the decomposition of adsorbed MoO(NH)(OH)Cl2 to adsorbed MoO(NH)Cl2 and OH over the Mo/N-terminated (001) surface of β-Mo2N was studied in optB88-vdW//rev-vdW-DF2 (remark: this method puts whole depositions too far uphill), where its energy change of the surface reaction, each species adsorbed on its own equals -0.34 eV.

The reaction [C4H11O2Si]* + Ru(tmm)(CO)3 → [C4H11O2Si]Ru(tmm)(CO)2* + CO (Ru(tmm)(CO)3 = tricarbonyl(trimethylenemethane)ruthenium) at a full inhibitor layer of butyltrihydroxysilane (bound by Si(nBu)(OH)3 + H* → SiC4H11O2* + H2O; 2.8 per nm²) on amorphous SiO2 surface with an OH density of 4.1 nm⁻² (in-plane cell area 1.45 nm²) was studied in rev-vdW-DF2//r2SCAN+rVV10 (remark: not checked against measurements; one patch of a glass that a learned potential made; the separated products may be too high; the slab has a lower form), where its reaction energy including product desorption, relative to the separated reactants equals 1.02 eV.

Within r2SCAN+rVV10//rev-vdW-DF2, the reaction IrCp(CO)2* → Ir(cyclo[CCHCHCHCH])(CO)2* + H* on Si-terminated IrSi(011) (axes b < a < c) (remark: this method puts whole depositions too far uphill) is found to have an energy change of the surface reaction, each species adsorbed on its own of -0.59 eV.

Within RPBE//rev-vdW-DF2, the elementary step CH3C(CH)O* + * → CH3C(C)O* + H* on RuAl(100) with Al termination (remark: not checked against measurements) is found to have an energy change of the surface reaction, each species adsorbed on its own of 0.50 eV.

Within optB88-vdW//rev-vdW-DF2, Co(PF3)* dissociation to Co* + PF3* over Al/Co-terminated CoAl(110) (remark: this method puts whole depositions too far uphill; the program warned about an electronic state) is found to have an energy change of the surface reaction, each species adsorbed on its own of -0.66 eV.

The reaction [C4H9S]* + WCl5 → Cl* + [C4H9S]WCl4 at a full inhibitor layer of butanethiol (bound by BuSH → C4H9S* + ½ H2; 5.6 per nm²) on bare TiN(100) (1.78 nm² cell) was studied in r2SCAN+rVV10 (remark: not checked against measurements; in the adsorbed product the ligand only bridges to the surface; other bonds change too; the reference layer relaxed to a lower form), where its ΔE_rxn (separated reactants → adsorbed products) equals 0.07 eV.

Within r2SCAN+rVV10//rev-vdW-DF2, BCl2(ads) → BCl(ads) + Cl(ads) on the Co(0001) surface (remark: not checked against measurements) is found to have an energy change of the surface reaction, each species adsorbed on its own of -0.95 eV.

the ligand-dissociation step Ru(cyclo[C(CHCH3)CHCHCHCHCH])(CH2CHCHCH2)* ⟶ Ru(CH2CHCHCH2)* + cyclo[C(CHCH3)CHCHCHCHCH]* at the Ru(0001) surface was studied in RPBE//rev-vdW-DF2 (remark: this method puts whole depositions too far uphill), where its energy change of the surface reaction, each species adsorbed on its own equals -0.73 eV.

Within HSE06-D3(BJ)//r2SCAN+rVV10, the reaction Ge2H5* → GeH* + GeH4(g) (elimination from an adsorbed fragment; the group's GeH3 leaves with one of its own H atoms) at two bonded surface atoms (Si-Ge2H5 and Si-H) on Si(110) surface with all other surface sites capped by H (in-plane supercell area 1.25 nm²) (remark: not checked against measurements) is found to have an E_rxn to fully separated products of 1.74 eV, a reaction energy with products still adsorbed of 1.33 eV and an energy of desorption of the gaseous product of 0.41 eV.

Within ωB97M-V//r2SCAN+rVV10, the reaction N-H* + BuCCH → N-(BuCCH·H)* (BuCCH = 1-hexyne) on non-crystalline Si3N4 with 4.3 surface NH2 and 4.3 surface NH per square nanometer (in-plane cell area 1.16 nm²) (remark: not checked against measurements; its edge-sharing tetrahedra may be unusually reactive; one patch of a glass that a learned potential made; the slab has a lower form) is found to have a ΔE_rxn (separated reactants → adsorbed products) of -1.80 eV.

the reaction TaF* → Ta* + F* on N-terminated ε-TaN(10-11) was studied in optB88-vdW//rev-vdW-DF2 (remark: this method puts whole depositions too far uphill), where its energy change of the surface reaction, each species adsorbed on its own equals 0.62 eV.

The reaction EtOH → OEt* + H* (by O-H scission; EtOH = ethanol) on amorphous WO3 with 4.1 OH per nm² (a model of tungsten's native oxide) (1.46 nm² cell) was studied in optB88-vdW//r2SCAN+rVV10 (remark: not checked against measurements; one patch of a glass that a learned potential made), where its ΔE_rxn (separated reactants → adsorbed products) equals -0.70 eV.

SiCl3(ads) → SiCl2(ads) + Cl(ads) on hexagonal MoSi2(10-11) (Si termination) was studied in RPBE//rev-vdW-DF2 (remark: not checked against measurements), where its energy change of the surface reaction, each species adsorbed on its own equals -0.55 eV.

Within rev-vdW-DF2, the elementary step HCOOH* + Cl* → HCOO* + HCl* on Rh(111) (remark: not checked against measurements) is found to have an energy change of the surface reaction, each species adsorbed on its own of 0.90 eV.

the reaction H2* → 2 H* on Al/Ni-terminated NiAl(110) precovered with 8.5 O per nm² (slab cell with a surface area of 0.94 nm²) was studied in RPBE//rev-vdW-DF2 (remark: not checked against measurements), where its energy change of the surface reaction, each species adsorbed on its own equals 0.29 eV.

Within r2SCAN+rVV10, the reaction O-H* + WCl5 → O-WCl4* + HCl at a full inhibitor layer of acetylacetone (enol) (bound by Hacac + OH* → C5H7O2* + H2O; 3.6 per nm²), less one molecule per cell, on amorphous Al2O3 surface with an OH density of 7.2 nm⁻² (in-plane cell area 1.11 nm²) (remark: not checked against measurements; a product has no bond to the surface, and might desorb; a surface atom is drawn up, over an unknown barrier; one patch of a glass that a learned potential made; the slab has a lower form) is found to have a ΔE_rxn (separated reactants → adsorbed products) of -1.83 eV and a reaction energy including product desorption, relative to the separated reactants of -1.46 eV.

the elementary step CH3C* + O* → CH2C* + OH* on Mo(321) was studied in optB88-vdW//rev-vdW-DF2 (remark: not checked against measurements), where its energy change of the surface reaction, each species adsorbed on its own equals 0.25 eV.

The reaction C4H12NSi* + H2 → C4H13NSi + H* at a full inhibitor layer of bis(dimethylamino)dimethylsilane (bound by SiMe2(NMe2)2 + H* → SiC4H12N* + C2H7N; 2.3 per nm²) on monoclinic ZrO2(-111), hydroxylated (4.5 bridging OH per nm²) (in-plane cell area 1.33 nm²) was studied in r2SCAN+rVV10 (remark: this method missed its lab check on layers' densities and losses), where its reaction energy including product desorption, relative to the separated reactants equals 2.15 eV.

the reaction ZnF* + H* → Zn* + HF* on W(110) was studied in optB88-vdW//rev-vdW-DF2 (remark: this method puts whole depositions too far uphill), where its energy change of the surface reaction, each species adsorbed on its own equals 1.39 eV.

the reaction SiCl3F* → SiCl3* + F* on Si-terminated Mo5Si3(110) was studied in optB88-vdW//rev-vdW-DF2 (remark: not checked against measurements), where its energy change of the surface reaction, each species adsorbed on its own equals -0.62 eV.

Within r2SCAN+rVV10//rev-vdW-DF2, SiC(CH3)(NCH3)2* → Me-amd* + Si* on the Ir(111) surface (Me-amd: N,N'-dimethylacetamidinate) (remark: not checked against measurements) is found to have an energy change of the surface reaction, each species adsorbed on its own of -2.90 eV.

Within rev-vdW-DF2//r2SCAN+rVV10, the reaction Al (adatom) + Ge (top layer) → Al (top layer) + Ge (adatom) (an adatom's exchange into the top layer) on clean Si(001)-2×1, with its top layer of Ge (2.36 nm² cell) (remark: not checked against measurements) is found to have an energy of reaction of 0.14 eV.

SiClCH3* dissociation to SiCH3* + Cl* on Si-terminated PtSi(011) (cell axes ordered b < a < c) was studied in RPBE//rev-vdW-DF2 (remark: not checked against measurements), where its energy change of the surface reaction, each species adsorbed on its own equals -0.48 eV.

the elementary step CH3NCH2* + * → CH3NCH* + H* on Mo3Si(110) with Si termination was studied in RPBE//rev-vdW-DF2 (remark: not checked against measurements), where its energy change of the surface reaction, each species adsorbed on its own equals 0.46 eV.